Simulation summary

1. Ti2Ge (I4/mcm), (101) surface, 15.6 Å film: HSE theoretical E_gap 0.00 eV
2. WMo2Se4Te2 (No. 8): rev-vdW-DF2 theoretical lowest direct bandgap 1.219 eV
3. ordered CaRh2In0.5Ga1.5 (No. 21), La_{Ca}, site fraction 1/6: r²SCAN substitutional energy -0.72 eV
4. Sr2Sn2Bi, slab cut parallel to the (110) plane, slab thickness of about 9 Å, indexed in the ordered cell, Sn atoms nearest the surface replaced with In: GGA-PBEsol electron work function 3.08 eV
5. Ti2Ni (No. 227), Pd_{Ni}, site fraction 1/8: GGA-PBEsol substitutional energy -0.16 eV
6. TiSn3S8 (No. 156), N_{S} (site 6 of 8), site fraction 1/24: DD-r2SCANH theoretical largest eigenvalue gap in the neighborhood of the Fermi level 1.534 eV, theoretical electronic gap between occupied and empty levels 1.534 eV, net spin magnetisation per cell 1 μ_B, maximum local spin moment 0.613 μ_B
7. Ag2CdGeS2Se2 (Fmm2): HSE length of lattice vector a 8.043 angstrom, unit-cell parameter b 8.252 angstrom, cell length c 12.00 angstrom, ρ 5.194 g/cm³, average distance from each atom to its closest neighbor 2.394 angstrom, average distance from Ge to its 4 nearest neighbors 2.303 angstrom
8. Sc2AlNbO7 (No. 8), neutral v_{O} (site 4 of 5), 33-atom supercell: GW (G0W0 from r2SCAN) (remark: doubtful) theoretical largest eigenvalue gap in the neighborhood of the Fermi level 3.612 eV